1. 1L MoSSe (Se-Mo-S, Se side down) on 1L MoSe2 in the AbA CbC configuration, sites lettered from the bottom, anions in capitals, strained to a common lattice: RPA@PBEsol on r2SCAN+rVV10 geometries (remark: not checked against measurements; sensitive to the layer spacing, which this method didn't relax) energy relative to AbA BaB stacking 23.97 meV per unit cell
2. H-MoSTe/WSe2 van der Waals bilayer with AbA CbC stacking (Janus monolayer on top, ordered Te-Mo-S upward), sites lettered from the bottom, anions in capitals, strained to a common lattice: optB86b-vdW (remark: not checked against measurements; sensitive to the choice of valence shells) energy relative to AbA BaB stacking 37.53 meV per unit cell, interlayer spacing between the facing atomic planes 3.550 Å